- hexagonal La2O3 (space group P-3m1), Sb on La's site, charge -1, spin 1/2, about Cs symmetry: r²SCAN on HSE06 geometries (remark: this charge is never the stable one) net spin on all the La atoms 0.12 electrons, net spin on all the O atoms 0.43 electrons, net spin on all the Sb atoms 0.45 electrons